formula  space group  case  theory  remark  result
non-crystalline In–Ga–Zn oxide with [In]:[Ga]:[Zn] = 2:1:3  -  O atom (bonded to 2 In and 2 Zn; 3.49 Å from the defect) at an O vacancy (charge 0; the missing O was bonded to 2 In, 1 Ga and 1 Zn; nearest metals In at 2.3 Å, In at 2.4 Å, Zn at 2.5 Å, Ga at 3.0 Å and Zn at 3.2 Å)  r2SCAN  not checked against measurements; a learned potential made the glass; with the core hole its sign may differ  initial-state O 1s binding-energy shift (relative to its element's mean in the defect-free film) -0.37 eV; initial-state O 1s binding-energy shift (relative to the same atom without the defect) 0.05 eV
one Nb atom on suspended single-layer 1H-MoTe2 containing one Mo vacancy  -  -  r2SCAN+rVV10  not checked against measurements; leaving the opening costs more  barrier to pass through the sheet from its deepest site 7.16 eV
rearranged form of amorphous SiO2 with OH, after adsorbing 0.7 HCl per nm²  -  removal of one surface atom as H2O(g), 1.45 nm² cell  HSE06//r2SCAN+rVV10  not checked against measurements; a rebuilt layer, which a real surface needn't reach; an upper bound; one patch of a glass that a learned potential made  removal energy (at the easiest site found, with any ligands taken from the surface) 0.89 eV
BN  F-43m, no. 216  oxygen–carbon complex (O_{N}–C_{B}), charge -1, spin 1/2, about Cs symmetry  HSE06  -  net spin on all the B atoms 0.10 electrons; net spin on all the C atoms 0.67 electrons; net spin on all the N atoms 0.18 electrons; net spin on all the O atoms 0.06 electrons
Cr_ad on free-standing ML InSe  -  -  dielectric-dependent range-separated hybrid r2SCAN  such values missed their lab check  transition level above valence band (+1/0) 2.08 eV; transition level below conduction band (+1/0) 1.10 eV; transition level relative to the vacuum level (+1/0) -4.87 eV; transition level above valence band (0/-1) 2.95 eV; transition level below conduction band (0/-1) 0.23 eV; transition level relative to the vacuum level (0/-1) -4.00 eV
MoBr adsorbed on Br-precovered Mo(110) with 6.2 Br atoms per nm²  -  1.12 nm² cell  rev-vdW-DF2  this method missed its lab check on clean surfaces; an adsorbed state may be short-lived  formation energy (against Mo(s), HBr(g) and H2(g)) -0.13 eV; change in adsorption energy from the clean surface (positive if weaker) 0.81 eV
Mg3CdTe4  P-43m, no. 215  tungsten on the magnesium site, an ordered alloy  r2SCAN+rVV10 with HSE06 band edges  spin-orbit coupling matters here, and is left out; less sure for a partly filled d or f shell; the host's gap may be too narrow  transition level above valence band (+2/+1) 1.06 eV; transition level below conduction band (+2/+1) 1.69 eV; transition level above valence band (+1/-1) 2.09 eV; transition level below conduction band (+1/-1) 0.66 eV
InAl3As4  P-43m, no. 215  zinc in an interstitial position, an ordered alloy  DD-RSH-CAM  a further charge may be stable; a lower state may be missing; this method missed its lab check  highest stable charge 2 e; lowest stable charge 0.00 e
amorphous Ga2O3  -  O atom (bonded to 4 Ga; to 3 Ga without the defect; 3.25 Å from the defect) at interstitial H (charge -1; as a hydroxyl; nearest metals Ga at 2.4 Å, Ga at 2.5 Å, Ga at 2.7 Å, Ga at 3.3 Å and Ga at 3.3 Å)  LAK on r2SCAN geometries  such values missed their lab check; a learned potential made the glass; metals trap two of the electrons; includes a lasting rearrangement of the glass  quadrupole coupling C_Q of ¹⁷O 3.28 MHz
GaN(10-10) passivated by one OH on each outermost Ga and one H on each outermost N, with 6.1 HCl per nm² adsorbed  -  0.99 nm² cell  r2SCAN+rVV10  a rebuilt layer, which a real surface needn't reach  mean Bader charge (added Cl bonded to 1 Ga) -0.63 e; mean Cl-Ga bond length (added Cl bonded to 1 Ga) 2.175 Å
O vacancy with extra F near the Si(001)/SiO2 interface, model 3  -  0.4 Å into the amorphous SiO2 from interface 1  HSE06  one site in one model; the passivant doesn't stay bonded at the defect; its rebonding leaves an atom further out short of a bond; its depth differs with its charge; not checked against measurements  binding energy (positive if bound) relative to interstitial F 5.2 Å into the amorphous SiO2 (Fermi level at mid-gap of Si) 1.42 eV; binding energy (positive if bound) relative to interstitial F 5.2 Å into the amorphous SiO2 (Fermi level at the CBM of Si) 0.89 eV
one Ta adatom on the Pt(111) surface biaxially compressed by 3%  -  -  r2SCAN+rVV10  the program warned about an electronic state  distance to the nearest Pt atom (at the easiest hop's saddle) 2.34 Å; height above the clean surface's outermost atom (at the easiest hop's saddle) 1.77 Å; Bader charge (at the easiest hop's saddle) 1.43 e; magnitude of its Hirshfeld spin moment (at the easiest hop's saddle) 0.00 μB
Ir(111) with no preadsorbed species  -  band of the bend of CH bonded to two C and Ru (mixed with the rock of CH2 bonded to two C; the 4th highest in wavenumber of 5 such; 8 modes per cell) at the reacting site after the step Ru(EtCp)2 → C14H17Ru* + H* (Ru(EtCp)2 dissociates at a C-H bond of an ethyl's CH3), 1.0 nm² cell  rev-vdW-DF2  not checked against measurements; the product may have lower forms  infrared intensity (per cell, field normal to the surface) 7.3 km/mol
V_As near the interface of coherently strained Al0.25Ga0.75As on GaAs(001)  -  2.1 Å into the Al0.25Ga0.75As from interface 1, at a site bonded to 1 Al + 3 Ga  TASK  one site in one model; one charge is only metastable; the same calculation in HSE06 missed its lab check  transition level above valence band of GaAs (+3/+2) -0.10 eV; transition level above valence band of GaAs (+3/+1) -0.30 eV; transition level above valence band of GaAs (+2/+1) -0.49 eV
non-crystalline In–Ga–Zn oxide with [In]:[Ga]:[Zn] = 1:1:2  -  Zn atom (neighbours O at 1.99, 2.03, 2.03 and 2.05 Å; H at 2.02 Å; nearest metal Zn at 2.87 Å; 2.02 Å from the defect) at an O vacancy holding one H (charge 0; as H on metal; the missing O was bonded to 1 In, 1 Ga and 2 Zn; nearest metals In at 1.6 Å, Zn at 2.3 Å, Zn at 2.4 Å, Ga at 2.4 Å and Ga at 3.5 Å)  r2SCAN  a learned potential made the glass; this form is never the stable one in HSE06  net s spin on the atom (in its PAW sphere) 0.003 electrons; net p spin on the atom (in its PAW sphere) 0.003 electrons; net d spin on the atom (in its PAW sphere) 0.006 electrons
C  Fd-3m  Al on C's site next to N on C's site, charge -2, Cs symmetry, atom: the defect's N, with 2 C and 1 Al as neighbours  r2SCAN  -  on-site force constant (stiffest axis, with all other atoms held) 71.3 eV/Å²; on-site force constant (middle axis, with all other atoms held) 60.7 eV/Å²; on-site force constant (softest axis, with all other atoms held) 16.7 eV/Å²
near-interface V_As–H defect at Al2O3 on the cation-terminated In0.5Ga0.5As(001) surface  -  2.0 Å into the In0.5Ga0.5As from interface 1, the upper cation-terminated (001) face of In0.5Ga0.5As against Al2O3  TASK  one site in one model; a metastable level in HSE06; the passivant doesn't stay bonded at the defect; includes a wider rearrangement of the stack; the same calculation in HSE06 missed its lab check  transition level above valence band of In0.5Ga0.5As (-1/-2) 0.60 eV
HfSiO4  I41/amd  vacancy of Si, charge +2, spin 2, about Cs symmetry, nucleus: Hf with 8 O at 2.06 to 2.30 Å, 4.68 Å from the atom with the most spin  PBEsol on HSE06 geometries  a lower, rearranged state exists; the state is in doubt  net spin on the atom (in its Voronoi cell) -0.013 electrons
ScAl  Pm-3m, no. 221  vacancy-assisted calcium migration, starting from Ca on Al's site and a vacancy of Al, whose lowest pair has Ca moved to Sc's site  PBEsol on r2SCAN geometries  not checked against measurements; the whole cell distorts, so it may depend on the cell's size; an upper bound; activation energies built on it missed their lab check  migration barrier (in all three dimensions) 2.93 eV; top of the highest hop in which the guest moves (above the lowest guest-vacancy pair) 0.64 eV
RuCl4* → RuCl3* + Cl* on Ru(0001) precovered with 23.6 B/nm²  -  1.02 nm² cell  r2SCAN+rVV10//rev-vdW-DF2  the same calculation in rev-vdW-DF2 missed its lab check on clean surfaces' barriers; the surface itself rearranges; a bond is so stretched that an adsorbate may be little more than its pieces; an adsorbed state may be short-lived; the layer has a lower arrangement that the search missed; the barrier may be far too high, as the path may not begin at the reactant's lowest pose; the layer rearranges into a higher form than its reference, and a lower one may exist; the search may have missed a lower arrangement of the layer; may be bound too weakly, as this method favours another spin  activation barrier from the adsorbed reactant 0.56 eV
monoclinic HfO2  P21/c, no. 14  hydrogen–scandium complex (H_{i}–Sc_{Hf}), charge -1, spin 1/2, about C1 symmetry, nucleus: H with 1 O at 0.99 Å, 1 Hf at 2.35 Å and 1 Sc at 2.38 Å, part of the defect, 2.35 Å from the atom with the most spin  r2SCAN on HSE06 geometries  this charge is never the stable one  isotropic ¹H hyperfine coupling a -5.78 MHz; axial ¹H hyperfine coupling b (A∥ = a + 2b) 11.9 MHz; net spin on the atom (in its Voronoi cell) 0.167 electrons
polar orthorhombic (Pca21) HfO2 with Be on 3.12% of the cation sites and compensating vacancies on 1.56% of the O sites  -  (111) film at +2% biaxial strain, one quasi-random Hf31BeO63 cell, uniform polarization reversal with oxygen crossing the cation planes, through Pbcm  PBEsol  not checked against measurements  switching barrier 194.2 meV per formula unit; energy of the reversed state relative to the start, with the dopants left in place 18.9 meV per formula unit; spontaneous polarization (half the charge switched along c) 75.6 μC/cm²
solid Cr(C7H8)(C7H5N) (C7H8 has SMILES Cc1ccccc1, C7H5N has SMILES N#Cc1ccccc1)  -  molecular crystal, space group Pbca, 8 formula units per primitive cell  r2SCAN+rVV10//rev-vdW-DF2  the same calculation in rev-vdW-DF2 missed its lab check on differences between like compounds; melting and decomposition are ignored  log10 of the vapor pressure in Pa (25 °C) -4.2; log10 of the vapor pressure in Pa (75 °C) -1.3; log10 of the vapor pressure in Pa (125 °C) 0.8; log10 of the vapor pressure in Pa (175 °C) 2.4; sublimation temperature at a vapor pressure of 1 Torr 438 K
Ga vacancy (V_Ga) near the heterojunction of pseudomorphic Al0.25Ga0.75N with GaN(0001)  -  4.2 Å into the GaN from interface 2, the N face, (000-1), of GaN against Al0.25Ga0.75N, at a site bonded to 4 N  HSE06  one site in one model  net spin moment (charge state 0) 3 μB; shortest distance across the vacancy, N-N (charge state 0) 3.43 Å; largest Hirshfeld spin of one atom, on N (charge state 0) 0.70 μB
aqueous cleavage of the Ti-N bond of Ti(NH2)3-NHTi(NH2)3 (a cluster model of a nitrogen-rich nitride of Ti) by acid hydrolysis with H3O⁺  -  3 further explicit waters, etchant at 1 mol/L, hydrolysis  ωB97M-V/SMD//B3LYP-D4  this method missed its lab check; includes the metal's uptake of water; the metal may hold too few waters; forms with a further bridge, which can be much lower, were left out  Gibbs energy of the reactant complex relative to the separated reactants (25 °C) -510.0 kJ/mol; Gibbs energy of the transition state relative to the separated reactants (Ti-N breaks, 25 °C) -460.7 kJ/mol; Gibbs energy of the product complex relative to the separated reactants (25 °C) -501.1 kJ/mol
a-GaZnO (Ga:Zn = 5:1)  -  Zn atom (neighbours O at 1.99, 2.01, 2.04, 2.06 and 2.36 Å; nearest metal Ga at 2.97 Å; 3.09 Å from the defect) at interstitial H (charge +1; as a hydroxyl; nearest metals Ga at 2.4 Å, Ga at 2.4 Å, Ga at 2.5 Å, Ga at 2.9 Å and Zn at 3.1 Å)  LAK on r2SCAN geometries  such values missed their lab check; a learned potential made the glass  quadrupole coupling C_Q of ⁶⁷Zn 12.3 MHz; field-gradient asymmetry η 0.22
ZnInGaO4  R3m, no. 160  manganese on the gallium site, ordered model, neutral, 4 unpaired electrons  PBEsol  -  distance from Mn to O (the 2 nearest O) 1.91 Å; stretching force constant between Mn and O (the 2 nearest O) 7.0 eV/Å²; distance from Mn to O (the 3rd to 5th nearest O) 1.96 Å; stretching force constant between Mn and O (the 3rd to 5th nearest O) 4.7 eV/Å²
pristine CoSi2(111) terminated by a complete Si–Co–Si triple layer  -  surface Co atom (bonded to 6 Si, and to Cl of the adsorbate; 0.6 Å below the adsorbate-free surface's top heavy atom) beside reacted PCl3 (split into P (on Co and Si), 2 × Cl (on Si) and Cl (on Co and Si)), coverage 0.91 per nm²  PBEsol ΔSCF on r2SCAN+rVV10 geometries  its lab check passed, but had no case like this; other products may be lower  core-level Co 2p3/2 binding-energy shift (relative to the substrate's own line) -0.37 eV
one Cl atom on free-standing bicrystalline graphene with a 21.8° misorientation (pentagon-heptagon tilt boundary)  -  -  r2SCAN+rVV10  barely checked against measurements; a lower site may be missing  binding energy (at its deepest site, against the free atom, positive if bound) 0.95 eV; energy relative to ½ Cl2 (at its deepest site) 0.34 eV; energy relative to an adatom on the pristine sheet (at its deepest site) -0.06 eV
Mg/Mo co-doped zinc-blende AlN (6.25% Mg and 2.08% Mo, as fractions of cation sites)  -  stress-free, one quasi-random Al44Mg3MoN48 cell  r2SCAN+rVV10  not checked against measurements  energy relative to the wurtzite phase 40.2 meV per formula unit
gas-phase oxidative addition Ir(EtCp) + HBr → IrH(EtCp)Br  -  -  ωB97X-D3(BJ)  -  Hirshfeld charge on the Ir in the product 0.12 e
TiN  Fm-3m, no. 225  open step along [11-2] on the N-terminated (111) surface, unreconstructed, one layer high, from the vicinal (7 11 9) surface with terraces 13.4 Å wide, lowest-energy edge termination in PBEsol at midway chemical potentials, whose least coordinated atom is N with 3 neighbours, with 1 fewer N atom per period than the crystal and its terraces would have  LDA on rescaled PBEsol geometries  such dipoles came out smaller than the few measured ones  step dipole moment per period (positive if it lowers the work function) 2.484 D